Crystal, Space group, System, Method, Remark, Result
silicon (Si), -, "Sb–Zn complex (Sb_Si–Zn_Si), charge 0, spin 1/2, about Cs symmetry, nucleus: Si with 3 Si at 2.33 to 2.36 Å and 1 Zn at 2.40 Å, with the most spin, mean of 2 alike", DD-PBE0 on HSE06 geometries, probably depends on the cell's size; the isotropic part lacks core polarization, ²⁹Si isotropic hyperfine coupling constant -44.6 MHz; silicon-29 dipolar hyperfine coupling constant (A∥ − A_iso)/2 -18.4 MHz
W, Im-3m, "free-standing 1.83 nm thick (111) film, 20 atomic layers", PBEsol + non-self-consistent spin-orbit coupling on rescaled r2SCAN geometries, -, density of states at the Fermi level 0.433 states/(eV atom)
"hydroxylated (101) surface of α-cristobalite SiO2, 4.9 OH nm⁻², all single silanols", -, "reaction O-HfCl(OH)2* + H2O → O-Hf(OH)3* + HCl (co-reactant's ligand exchange; following O-H* + HfCl4 → O-HfCl3* + HCl and then O-HfCl3* + H2O → O-HfCl2(OH)* + HCl and then O-HfCl2(OH)* + H2O → O-HfCl(OH)2* + HCl; the grafted Hf is bonded to one O and one OH of the surface), 1.63 nm² surface cell", ωB97M-V//r2SCAN+rVV10, r2SCAN+rVV10 missed its lab check on barriers; the saddle may be that of another motion, "transition-state energy relative to the adsorbed state 0.96 eV; transition state energy with respect to the isolated reactants 0.16 eV; reverse barrier from the adsorbed products 0.09 eV; energetic span of the reaction path, desorption included (largest rise from any state to a later one) 1.18 eV"
tetragonal zirconia, -, Rh incorporated on the Zr sublattice, DFT (r2SCAN), the spin is unsure, Rh local moment for q = 0 (PAW sphere) 0.72 μ_B
IGZO (InGaZnO4), P2/m, "S incorporated on the O sublattice, ordered-cation model, O site with local environment In×3, Zn×1, mean 2.12 Å, N↑ − N↓ equivalent to 0 μB at q = +4 and 1 μB at q = +3", DFT (r2SCAN), it has rearranged away from the named sites; one charge is never the lowest (negative U); an unsure charge correction; one vibration describes it poorly; from an extrapolated curve; such values missed their lab check, mean number of phonons emitted (Huang–Rhys factor) on relaxing in charge state +4 from the charge +3 geometry 60; mean number of phonons emitted (Huang–Rhys factor) on relaxing in charge state +3 from the charge +4 geometry 100
amorphous indium zinc oxide with an atomic In:Zn ratio of 1:3, -, "O atom (bonded to 2 In and 2 Zn; 3.63 Å from the defect) at an O vacancy holding two H (charge 0; as two H on metals; the missing O was bonded to 2 In and 2 Zn; nearest metals Zn at 1.9 Å, Zn at 2.3 Å, In at 2.4 Å, In at 2.6 Å and Zn at 2.7 Å)", DFT (r2SCAN), not checked against measurements; a learned potential made the glass; includes a lasting rearrangement of the glass; with the core hole its sign may differ, "initial-state O 1s binding energy relative to the average for oxygen in the defect-free film 0.42 eV; O 1s binding energy shift without final-state effects, relative to the same atom in the absence of the defect 0.15 eV"
alpha-Al2O3, R-3c, "N on O's site next to interstitial H, charge +1, spin 1/2, about C1 symmetry, nucleus: O with 4 Al at 1.86 to 1.99 Å, 2.74 Å from the atom with the most spin", hybrid DFT (HSE06), -, Np↑ − Np↓ in the atom's PAW sphere 0.037 electrons
monoclinic HfO2, P21/c, "Ti on Hf's site, net spin 1 μB at charge -1 and 2 μB at charge -2", DD-r2SCAN, "such barriers missed their lab check, and real ones can be far lower", "height of the crossing point above the initial-state minimum in the configuration coordinate diagram, electron capture at q = -1 0.00 eV; Marcus-theory energy barrier to electron capture, initial charge -1 0.00 eV"
gas-phase dissociative electron attachment e⁻ + Si(NMe2)3(OH) → Si(NMe2)3⁻ + OH, -, -, ωB97M-V//ωB97X-D3(BJ), not checked against measurements, reaction threshold energy from thermochemistry at 0 K 4.66 eV
bare W(110) versus amorphous SiO2 with 4.1 OH per nm², -, "initial uptake of HfCl4 after the inhibitor CF3COOH (100 Pa; a full layer wherever it stays), precursor at 10 Pa", transition-state theory on r2SCAN+rVV10 (no better than guessing on published processes), "this method missed its lab check on sticking probabilities; first steps on ideal surfaces, not a film's selectivity; one patch of a glass that a learned potential made; the slab has a lower form; this approach missed its lab check on selectivity; uptake on W(110) is rough", log10 of the uptake selectivity for W(110) over SiO2 (ratio of rates) at 150 °C 0.0; log10 of the uptake selectivity for W(110) over SiO2 (ratio of rates) at 250 °C -1.0
α-In2Se3 homobilayer (both tetrahedrally coordinated sides at the outer surfaces) switching from AbBcA BaCcB to AbBcA CbAaC by interlayer sliding, -, "anion sites in capitals, lowest plane first, at a biaxial strain of +1%", rev-vdW-DF2, not checked against measurements; sensitive to the choice of valence shells; a change to the β form may be easier than sliding, sliding activation barrier Ea 25.52 meV per unit cell; lateral sliding barrier divided by the in-plane cell area 1.755 meV/Å^2
Ti4 cluster on Cu(111), -, "most favorable adsorption geometry found, cluster unreacted with the surface", DFT (PBEsol), the same calculation in r2SCAN+rVV10 missed its lab check, "energy gain per atom on clustering of isolated adatoms (positive if clustering is favourable) 0.89 eV; detachment energy of one atom to an isolated adatom 1.15 eV; per-atom energy with the bulk metal as zero 1.09 eV; mean adsorption energy per atom relative to free atoms (positive = exothermic) 4.73 eV; E_frag (2 + 2 atoms, fragments adsorbed) 1.59 eV"
europium-doped tetragonal HfO2 (space group P42/nmc) with Eu on 12.5% of its cation sites and compensating vacancies on 3.12% of its O sites, -, "stress-free, Hf28Eu4O62 SQS supercell, one configuration", hybrid DFT (HSE06), "not checked against measurements; the tetragonal cell is distorted, and is tetragonal only on average; 4f levels left out", computed Eg (counting any defect levels) 5.92 eV
a-In–Ga–Zn–O with cation ratio In:Ga:Zn = 2:2:1, -, "In atom (with a share of the trapped electrons; neighbours O at 2.21, 2.21 and 2.26 Å; nearest metal In at 3.15 Å; 3.88 Å from the defect) at interstitial H (charge -1; as a hydroxyl; nearest metals In at 2.6 Å, In at 2.6 Å, In at 2.8 Å, Zn at 3.1 Å and In at 3.2 Å)", LAK ΔSCF on r2SCAN geometries, "not checked against measurements; a learned potential made the glass; metals trap two of the electrons, and in HSE06 such forms are almost never as stable as charge +1; includes a lasting rearrangement of the glass; without the cell's charged background, about 0.2 eV higher per unit of positive charge", XPS chemical shift ΔEb of the In 3d level relative to its mean in the defect-free film -0.20 eV
an adlayer of CH2CHCH2 on Ni/Si-terminated NiSi(111), -, 1.16 nm² cell, r2SCAN+rVV10//rev-vdW-DF2, not checked against measurements; the surface itself rearranges; lies above a mixture of thinner and denser layers in rev-vdW-DF2, "average formation energy per adsorbate with respect to CH4 and H2 gases, 4.3 adsorbates/nm² 2.38 eV"
the gas-phase reaction In(NHMe)3 → In(NHMe)2 + NHMe, -, -, PBE0-D3(BJ), -, "d_reactant(In-N), leaving ligand 2.019 angstrom; overall Wiberg-Mayer bond order between the leaving ligand and the rest of the complex 0.89; relaxed force constant of the breaking bond 247 N/m; q_Bader(leaving ligand) in the reactant -0.53 e; electronic dissociation energy to unrelaxed fragments 268 kJ/mol"
elementary step SiBrI2* → SiBrI* + I* on Si-terminated MoSi2(10-11) (hexagonal phase), -, -, RPBE//rev-vdW-DF2, the surface itself rearranges, activation energy (Ea) relative to the adsorbed reactant state 0.08 eV
Sc_W in free-standing monolayer 2H-WS2, -, -, rev-vdW-DF2, such values missed their lab check, donor level (0/+) above Ev -0.16 eV; donor level (0/+) below Ec 2.03 eV; (+1/0) transition level referenced to vacuum -6.09 eV; acceptor level (-/0) above Ev 0.69 eV; acceptor level (-/0) below Ec 1.17 eV; (0/-1) transition level referenced to vacuum -5.24 eV
wet-etch step in which H3PO4 and H3O⁺ in water jointly break the Si-O bond of the SiO2 cluster model SiF3-OSi(OH)3, -, "1 M pre-complexed etchant, +3 explicit H2O, associative route", ωB97M-V/SMD//B3LYP-D4, this method missed its lab check, "electronic energy of the pre-reaction complex with respect to the separated reactants -45.2 kJ/mol; E_elec rel. to isolated reactants (TS1, Si-O formation/H transfer) -45.2 kJ/mol; relative electronic energy of the first intermediate (adduct, separated reactants = 0) -58.4 kJ/mol; electronic energy of TS2 (Si–O bond formation) relative to separated reactants -42.3 kJ/mol; electronic energy change on forming the second intermediate (an adduct) from the isolated reactants -51.4 kJ/mol; ΔE(IM3, adduct) relative to separated reactants -44.4 kJ/mol"
second transition state in the aqueous cleavage of the Si-Si bond of SiH2(OH)-Si(SiH3)3 (a cluster model of silicon) by OH⁻, -, "3 further explicit waters, etchant at 1 mol/L, associative path; at this point: Si-Si breaks", ωB97M-V/SMD//B3LYP-D4, -, Wiberg bond index of the Si–Si bond to the leaving group 0.53; IAO net charge q(Si) of the central atom 1.17 e; IAO atomic charge on the departing Si atom -0.35 e
cubic yttrium oxide, Ia-3, "Cl incorporated on the O sublattice, in the q = +1 charge state", DFT (r2SCAN), "such values missed their lab check, which had only other elements", "initial-state chemical shift of the yttrium 3d binding energy for one atom 2.5 Å from the centre of the defect, referenced to the perfect lattice 0.25 eV; Y 3d ΔBE (initial state, defective minus perfect crystal, 2-atom average at 2.6 Å from the defect center) 0.45 eV; initial-state chemical shift of the yttrium 3d binding energy for one atom 2.8 Å from the centre of the defect, referenced to the perfect lattice 0.59 eV"
aluminum (Al), Fm-3m, "decohesion at a (111) layer of interstitial nitrogen atoms, 3.63 N atoms/nm² (1 per 4 primitive surface cells), charge-neutral supercell, cleaved between atomic layers 2.30 Å apart", RPBE on rescaled r2SCAN geometries, not checked against measurements, change in rigid work of separation per N atom relative to the pure crystal -0.30 eV; rigid-block cohesive strength estimated at the separation of maximum traction in r2SCAN 12.2 GPa; relative change in cohesive strength vs. the pure crystal (estimated at the r2SCAN peak-stress separation) 13.1 %
tetragonal lead titanate, -, interstitial C atom, DD-RSH-CAM, -, "closest carbon–oxygen distance, charge state +4 1.25 angstrom; closest carbon–oxygen distance, charge state +3 1.25 angstrom; closest carbon–oxygen distance, charge state -1 1.33 angstrom; closest carbon–oxygen distance, charge state -2 1.40 angstrom"
gas-phase dissociation AlCl2(NEtMe) → AlCl2 + NEtMe, -, -, CCSD(T)//ωB97X-D3(BJ), not checked against measurements, energy required to break the bond at T = 0 K 4.06 eV